Ge at the Σ3 (110) twist grain boundary in bcc Mo (one solute atom per 0.84 nm²) was studied in r2SCAN (remark: not checked against measurements), where its ΔE_seg,FS from substitutional bulk Mo, minimum-energy site on either fracture surface, negative if bound equals -1.63 eV.